First-principles data

Q: What does MACE-MPA-0 (machine-learned potential) give for Zn₃CdCaSe₅ (#44) (remark: without LO-TO splitting)?
A: The top zone-centre optical mode is 254 1/cm.

Q: What does HSE give for NiRu₂W (#123)?
A: The lowest optical phonon frequency at Γ (imaginary shown as negative) is 104.6 1/cm.

Q: What does GGA-PBEsol give for iron cyanamide (#166)?
A: The magnetic moment is 0.00 Bohr magnetons per atom.

Task: estimate the GGA-PBEsol result for Ga₅Rh₄Ru (#123).
Answer: lowest optical phonon frequency at Γ (imaginary shown as negative) 54.69 1/cm

Task: estimate the HSE result for OsRb₂O₂F₄ (#12) (shear strain of +0.75% between the [010] and [100] directions).
Answer: calculated band gap 3.18 eV

Task: estimate the PET-OMAD-S (machine-learned potential) result for Pb₂K₂S₃ (#12).
Answer: bulk modulus B 18 GPa

Q: What does GGA-PBEsol give for Cd₂Rb₂OSe₂ (#12)?
A: The static dielectric constant ε0 is 11.9.

Q: What does HISS give for ZrAuGa2 (P4/mmm) (at 1.5 GPa)?
A: The density of electronic states g(E) within roughly 0.2 eV on either side of the Fermi level is 0.272 states/eV per atom and the mean Fermi velocity ⟨vF⟩ is 8.434 10⁵ m/s.

Q: What does DD-RSH-CAM give for Ca₃SSe₂ (#164) (P = 1 GPa)?
A: The calculated band gap is 3.56 eV.

Q: What does GGA-PBEsol give for IrAgNiCo (#25) ([010] axis strained uniaxially by +1%)?
A: The volume is 13.2 A^3/atom.

Task: estimate the r2SCAN+D3(BJ)-ATM result for CuYOTe (#129).
Answer: electron effective mass m* 1.16 m0

Q: What does HSE give for GaAuZr (#216)?
A: The calculated band gap is 0.92 eV.